Task: estimate the PBEsol ΔSCF on r2SCAN+rVV10 geometries result for a surface O atom (bonded to H and Si, and to Al of the adsorbate; 0.1 Å below the adsorbate-free surface's top heavy atom) beside the adsorbed product of the step O-AlMe(OiPr)* + H → O-AlMe(OCMe2)* + H2 (earlier: AlMe2(OiPr) monomer binds at O-H and loses Me as CH4) on SiO2(101) (α-cristobalite, single SiOH: 4.9 nm⁻²) (adsorbed at an areal density of 0.61/nm²) (remark: its lab check passed, but had no case like this; the product may have lower forms).
Answer: binding energy Eb of the oxygen 1s level with respect to the vacuum level of the surface without adsorbates (calibrated to one measured line) 539.87 eV and oxygen 1s core-electron binding energy shift (ΔCEBE) from the same level in the substrate 1.93 eV

Q: What does PBEsol ΔSCF on r2SCAN+rVV10 geometries give for a surface O atom (bonded to 3 Hf; 4.7 Å below the adsorbate-free surface's top heavy atom; one of 3 alike) beside intact adsorbed aniline on monoclinic HfO2 (-111) surface after fluorination (18.3 × 10¹⁴ F atoms/cm²) (adsorbed at an areal density of 0.76/nm²) (remark: its lab check passed, but had no case like this; the surface is metastable, as it has a lower form; a bond of the surface opens)?
A: The binding energy Eb of the oxygen 1s level with respect to the vacuum level of the surface without adsorbates (calibrated to one measured line) is 537.37 eV and the oxygen 1s core-electron binding energy shift (ΔCEBE) from the same level in the substrate is -0.46 eV.

Task: estimate the r2SCAN ΔSCF on r2SCAN+rVV10 geometries result for an O atom (in C10H14IrO4; bonded to C and Ir; one of 4 alike) of the adsorbed product of the step N-H* + Ir(acac)3 → N-Ir(acac)2* + Hacac on β-Si3N4(0001) with 6.0 NH2 and 6.0 NH per nm² (coverage 0.67 per nm²) (remark: its lab check passed, but had no case like this; the product may have lower forms; less sure, as electrons probably drifted into a level that the hole pulls down).
Answer: binding energy Eb of the oxygen 1s level with respect to the vacuum level of the surface without adsorbates (calibrated to one measured line) 536.01 eV

Task: estimate the r2SCAN ΔSCF on r2SCAN+rVV10 geometries result for an O atom (bonded to 3 Ti of the surface) of reacted O3 (split into O (on Ti) and O2 (on Ti)) on O-terminated TiN(111) (1 ML of O on the sites of the next N layer, with H on one third of the O atoms) (adsorbed at an areal density of 1.08/nm²) (remark: its lab check passed, but had no case like this; an idealized termination; other products may be lower).
Answer: BE(O 1s) relative to the Fermi edge with single-line experimental calibration 530.66 eV

Task: estimate the LAK ΔSCF on r2SCAN geometries result for an O atom (bonded to 3 Al at 1.76 to 1.80 Å; bonded to the added Al; 2.0 Å into the amorphous Al2O3 from the electrode's outer plane) at Al on Ta's site (0.3 Å outside the electrode's outer plane) in a stack of TaN(001)/a-Al2O3/TaN(001) MIM structure with 4.8 added oxygen atoms per nm² (remark: atoms' shifts narrowly missed their lab check; one small model of the interface; the stack has a lower, rebuilt form; the oxide's binding energies are probably too high).
Answer: O 1s XPS peak position in binding energy (EF = 0, calibrated to one measured peak) 532.58 eV

Q: What does r2SCAN ΔSCF on r2SCAN+rVV10 geometries give for a surface O atom (bonded to 2 Al, and to O of the adsorbate; level with the adsorbate-free surface's top heavy atom) beside adsorbed atomic O on bare amorphous Al2O3 (coverage 0.90 per nm²) (remark: one small patch, and a learned potential made the glass; less sure, as electrons probably drifted into a level that the hole pulls down)?
A: The binding energy Eb of the oxygen 1s level with respect to the vacuum level of the surface without adsorbates (calibrated to one measured line) is 538.13 eV, the oxygen 1s core-electron binding energy shift (ΔCEBE) from the same level in the substrate is 1.26 eV and the final-state (screening) contribution to the O 1s binding energy shift from the substrate line is 0.15 eV.

Q: What does PBEsol ΔSCF on r2SCAN geometries give for an O atom (bonded to 3 Hf at 1.99 to 2.11 Å; 3.3 Å into the monoclinic HfO2(001) from the electrode's outer plane) in a stack of m-phase HfO2(001) film between TiN(111) contacts (remark: atoms' shifts narrowly missed their lab check; one small model of the interface; the oxide's binding energies are probably too high)?
A: The O 1s XPS peak position in binding energy (EF = 0, calibrated to one measured peak) is 531.37 eV.

Q: What does HSE06 ΔSCF on r2SCAN+rVV10 geometries give for a surface O atom (bonded to 2 H and Al; donating an H bond to Cl, donating an H bond to O; 0.1 Å above the adsorbate-free surface's top heavy atom) beside reacted SiCl4 (split into Cl3Si (on O) and Cl (with no bond to the surface)) on AlN(10-10) with coadsorbed OH and H, one on each first-layer Al and N atom, respectively (adsorbed at an areal density of 1.08/nm²) (remark: its lab check passed, but had no case like this; the surface is metastable, as it has a lower form; other products may be lower)?
A: The binding energy Eb of the oxygen 1s level with respect to the vacuum level of the surface without adsorbates (calibrated to one measured line) is 538.39 eV.

Task: estimate the PBEsol ΔSCF on r2SCAN+rVV10 geometries result for an O atom (in CH3O3S; bonded to S; accepting an H bond from O) of the adsorbed product of the step OH* + MeSO3H → O3SMe* + H2O on hydroxyl-covered hexagonal La2O3(0001) bearing 10.0 OH groups per square nanometer (adsorbed at an areal density of 0.83/nm²) (remark: its lab check passed, but had no case like this; one of several forms of this termination; the surface is metastable, as it has a lower form; the product may have lower forms; a little less sure, as it converged slowly).
Answer: binding energy Eb of the oxygen 1s level with respect to the vacuum level of the surface without adsorbates (calibrated to one measured line) 536.11 eV

Q: What does PBEsol ΔSCF on r2SCAN+rVV10 geometries give for an O atom (in H2O2; bonded to H and O, and to Ru of the surface) of reacted O3 (split into H2O2 (with H2 from the slab, on Ru) and O (on Ru)) on Ru(0001), with a full layer of H in fcc hollows (coverage 0.99 per nm²) (remark: other products may be lower)?
A: The BE(O 1s) relative to the Fermi edge with single-line experimental calibration is 532.92 eV.

Task: estimate the PBEsol ΔSCF on r2SCAN+rVV10 geometries result for a surface O atom (bonded to 2 Ti and 4 Sr; 3.3 Å below the surface's top heavy atom; one of 12 alike) of hydroxylated tetragonal SrTiO3(001), SrO-ended, with 3.3 OH that bridge two Sr and 3.3 lattice OH per nm² (remark: its lab check passed, but had no case like this; the real surface's full reconstruction is left out; the surface is metastable, as it has a lower form).
Answer: oxygen 1s ionisation energy referred to the vacuum level and calibrated against one measured line 532.95 eV and oxygen 1s core-electron binding energy shift (ΔCEBE) from the same level in the substrate 0.24 eV

Q: What does r2SCAN ΔSCF on r2SCAN+rVV10 geometries give for a surface O atom (bonded to 3 Ga; 1.5 Å below the surface's top heavy atom) of bare amorphous InGaZnO4 (remark: its lab check passed, but had no case like this; one small patch, and a learned potential made the glass)?
A: The oxygen 1s ionisation energy referred to the vacuum level and calibrated against one measured line is 537.15 eV, the oxygen 1s core-electron binding energy shift (ΔCEBE) from the same level in the substrate is 1.11 eV, the O 1s BE shift from the substrate line (initial-state part only) is 0.73 eV and the final-state (screening) contribution to the O 1s binding energy shift from the substrate line is 0.38 eV.

Q: What does PBEsol ΔSCF on r2SCAN+rVV10 geometries give for an O atom (in C5H3F6O2; bonded to H and C; donating an H bond to O) of reacted hexafluoroacetylacetone (enol) (turned into C5H3F6O2 (with H from the slab, on Si)) on dimerized Si(100) (2×1) with a monolayer of H, one on each dimer atom (adsorbed at an areal density of 0.85/nm²) (remark: its lab check passed, but had no case like this; other products may be lower)?
A: The binding energy Eb of the oxygen 1s level with respect to the vacuum level of the surface without adsorbates (calibrated to one measured line) is 538.05 eV.

Task: estimate the PBEsol ΔSCF on r2SCAN+rVV10 geometries result for an O atom (in C3H5O; bonded to C, and to Ir of the surface) of reacted EtCOOH (split into C3H5O (on Ir and O) and OH (on Ir)) on Ir(111), with a quarter layer of O in fcc hollows (2×2) (coverage 0.98 per nm²) (remark: its lab check passed, but had no case like this; other products may be lower).
Answer: BE(O 1s) relative to the Fermi edge with single-line experimental calibration 531.25 eV

Task: estimate the r2SCAN ΔSCF on r2SCAN+rVV10 geometries result for an O atom (in C2H5O; bonded to C, and to 3 Mo of the surface) of reacted SiMe3(OEt) (split into C3H9Si (on O) and C2H5O (on Mo)) on O(2×1)/Mo(110) with threefold-hollow adsorption at θ_O = 0.5 (adsorbed at an areal density of 0.89/nm²) (remark: its lab check passed, but had no case like this; other products may be lower).
Answer: BE(O 1s) relative to the Fermi edge with single-line experimental calibration 531.93 eV

Task: estimate the PBEsol ΔSCF on r2SCAN+rVV10 geometries result for an O atom (bonded to 3 W of the surface) of reacted N2O (split into N2 (on W) and O (on W)) on bare W(110) surface (adsorbed at an areal density of 0.88/nm²) (remark: its lab check passed, but had no case like this; other products may be lower).
Answer: BE(O 1s) relative to the Fermi edge with single-line experimental calibration 530.80 eV

Q: What does HSE06 ΔSCF on r2SCAN+rVV10 geometries give for an O atom (bonded to C and Ge; one of 4 alike) of gaseous tetraethoxygermane (Ge(OEt)4) (isolated molecule)?
A: The oxygen 1s ionisation energy referred to the vacuum level and calibrated against one measured line is 537.39 eV and the XPS chemical shift of O 1s vs. O bonded to 2 H in H2O(g) is -2.51 eV.